[PBEsol] GeSi2O6 in C2, Al_{Si}, 12.5% Al doping: total spin magnetic moment of the cell = 1 Bohr magnetons, largest local magnetic moment (spin contribution) = 0.154 Bohr magnetons
[PBEsol] delafossite AgLuO2 in R-3m, Pb_{Ag}, 1/7 substitution: total spin magnetic moment of the cell = 0.999 Bohr magnetons, largest local magnetic moment (spin contribution) = 0.194 Bohr magnetons
[optB88-vdW] fluorite CaF2, neutral F_{i}, 24-site supercell: total spin magnetic moment of the cell = 1 Bohr magnetons, largest local magnetic moment (spin contribution) = 0.460 Bohr magnetons
[PBEsol] SnMg4GeSi2N8 in P1, Sb_{Si} (site 1 of 2), 1/4 substitution: total spin magnetic moment of the cell = 0.925 Bohr magnetons, largest local magnetic moment (spin contribution) = 0.177 Bohr magnetons
[PBEsol] GaAlPSb in P3m1, Cd substituting for Al, 11.1% Cd (remark: doubtful): total spin magnetic moment of the cell = 0.141 Bohr magnetons, largest local magnetic moment (spin contribution) = 0.011 Bohr magnetons
[HSE06] MoSTe, Bi_{Te} in a sheet, 1/12 substitution (remark: doubtful): total spin magnetic moment of the cell = 1 Bohr magnetons
[r2SCAN] CrBO3 in R-3c, Fe_{Cr}, 1/8 substitution: total spin magnetic moment of the cell = 22 Bohr magnetons, largest local magnetic moment (spin contribution) = 2.477 Bohr magnetons
[PBE] Ga3YN4 in P-43m, Cd substituting for Y, 1 in 4: total spin magnetic moment of the cell = 1 Bohr magnetons, largest local magnetic moment (spin contribution) = 0.188 Bohr magnetons
[HSE06] 4H-ZnS in P63mc, Ga substituting for Zn (site 1 of 2), 1 in 16 (remark: doubtful): total spin magnetic moment of the cell = 0.499 Bohr magnetons, largest local magnetic moment (spin contribution) = 0.173 Bohr magnetons
[r2SCAN] α-AlNaO2 in R-3m, neutral Va_{Al}, 52-site supercell: total spin magnetic moment of the cell = 3 Bohr magnetons, largest local magnetic moment (spin contribution) = 0.382 Bohr magnetons
[vdW-DF] ordered Sn0.5Si2.5N4 in Pm, O_{N} (site 6 of 8), 1/16 substitution (remark: doubtful: the moment doesn't fit the electron count, so bands are partly filled on this k-mesh): total spin magnetic moment of the cell = 0.833 Bohr magnetons, largest local magnetic moment (spin contribution) = 0.170 Bohr magnetons
[LAK] AlInCdO4 in R3m, Ag_{Cd}, 1/4 substitution: total spin magnetic moment of the cell = 1 Bohr magnetons, largest local magnetic moment (spin contribution) = 0.306 Bohr magnetons
[PBEsol] C, B_{C} in a sheet, 12.5% B doping (remark: doubtful): total spin magnetic moment of the cell = 0.000 Bohr magnetons, largest local magnetic moment (spin contribution) = 0.000 Bohr magnetons
[PBEsol] InGa2P3 in P3m1, Ti_{Ga} (site 1 of 2), 1/8 substitution (remark: doubtful): total spin magnetic moment of the cell = 0.998 Bohr magnetons, largest local magnetic moment (spin contribution) = 0.674 Bohr magnetons
[LDA] SbVS4 in P-6m2, Ti_{V}, 1/4 substitution (remark: doubtful): total spin magnetic moment of the cell = 2.979 Bohr magnetons, largest local magnetic moment (spin contribution) = 1.038 Bohr magnetons
[LDA] Al2GaP3 in P3m1, Ge_{Ga}, 25% Ge doping (remark: doubtful): total spin magnetic moment of the cell = 0.001 Bohr magnetons, largest local magnetic moment (spin contribution) = 0.000 Bohr magnetons
[PBEsol] cubic BaF2 in Fm-3m, La substituting for Ba, 1 in 8 (remark: doubtful): total spin magnetic moment of the cell = 0.111 Bohr magnetons, largest local magnetic moment (spin contribution) = 0.004 Bohr magnetons
[PBE+U] Ti2BiNaO6 in C2/m, F_{O} (3-fold site), 1/18 substitution: total spin magnetic moment of the cell = 1 Bohr magnetons, largest local magnetic moment (spin contribution) = 0.567 Bohr magnetons
[PBE] ordered WS1.5Se0.5 in P3m1, N_{S} (site 2 of 3), 1/12 substitution (remark: doubtful): total spin magnetic moment of the cell = 0.000 Bohr magnetons, largest local magnetic moment (spin contribution) = 0.000 Bohr magnetons
[PBEsol] chalcostibite CuSbS2 in Pnma, Mn_{Cu}, 1/8 substitution: total spin magnetic moment of the cell = 4.073 Bohr magnetons, largest local magnetic moment (spin contribution) = 3.525 Bohr magnetons
[PBE] Al2InScO6 in R3, Ge_{Al} (site 1 of 2), 1/8 substitution (remark: doubtful): total spin magnetic moment of the cell = 0.394 Bohr magnetons, largest local magnetic moment (spin contribution) = 0.032 Bohr magnetons
[r2SCAN] BaZnAsF in P4/nmm, neutral Zn vacancy, 32-atom cell (remark: doubtful: the moment doesn't fit the electron count, so bands are partly filled on this k-mesh): total spin magnetic moment of the cell = 0.667 Bohr magnetons, largest local magnetic moment (spin contribution) = 0.083 Bohr magnetons
[PBE] GaIn2Sc2N5 in Cm, neutral Va_{N} (site 2 of 5), 30-site supercell: total spin magnetic moment of the cell = 0.911 Bohr magnetons, largest local magnetic moment (spin contribution) = 0.103 Bohr magnetons
[PBEsol+D3(BJ)] GaAl2PAs2 in P3m1, neutral P interstitial, 24-atom cell (remark: doubtful: the moment doesn't fit the electron count, so bands are partly filled on this k-mesh): total spin magnetic moment of the cell = 0.556 Bohr magnetons, largest local magnetic moment (spin contribution) = 0.066 Bohr magnetons
[PBE] AlCoMn2 in F-43m, neutral Al_{Co}, 32-site supercell (remark: doubtful: the moment doesn't fit the electron count, so bands are partly filled on this k-mesh): total spin magnetic moment of the cell = 53.69 Bohr magnetons, largest local magnetic moment (spin contribution) = 3.039 Bohr magnetons
[r2SCAN] Al3Ga3PSb5 in P3m1, neutral Va_{Al} (site 1 of 3), 36-site supercell (remark: doubtful: the moment doesn't fit the electron count, so bands are partly filled on this k-mesh): total spin magnetic moment of the cell = 0.706 Bohr magnetons, largest local magnetic moment (spin contribution) = 0.086 Bohr magnetons
[PBEsol] AlInScN3 in P-3m1, Ti_{Sc}, 1/8 substitution (remark: doubtful): total spin magnetic moment of the cell = 0.124 Bohr magnetons, largest local magnetic moment (spin contribution) = 0.059 Bohr magnetons
[PBE] TiSi6C7 in R3m, Al_{Si} (site 6 of 6), 5.56% Al doping (remark: doubtful): total spin magnetic moment of the cell = 0.150 Bohr magnetons, largest local magnetic moment (spin contribution) = 0.018 Bohr magnetons
[revPBE] CoMoSi in F-43m, Ru_{Co}, 25% Ru doping: total spin magnetic moment of the cell = 0.000 Bohr magnetons, largest local magnetic moment (spin contribution) = 0.000 Bohr magnetons
[SCAN] polar orthorhombic HfO2 in Pca21, neutral Va_{Hf}, 24-site supercell: total spin magnetic moment of the cell = 4 Bohr magnetons, largest local magnetic moment (spin contribution) = 0.771 Bohr magnetons
[PW91] ordered Sn0.5Si0.5C in P3m1, Bi_{Sn} (site 3 of 3), 11.1% Bi doping: total spin magnetic moment of the cell = 1 Bohr magnetons, largest local magnetic moment (spin contribution) = 0.351 Bohr magnetons
[PBE] Al2Ga3P4As in Imm2, neutral Va_{Ga} (next to 1 As and 3 P), 30-site supercell (remark: doubtful: the moment doesn't fit the electron count, so bands are partly filled on this k-mesh): total spin magnetic moment of the cell = 1.109 Bohr magnetons, largest local magnetic moment (spin contribution) = 0.162 Bohr magnetons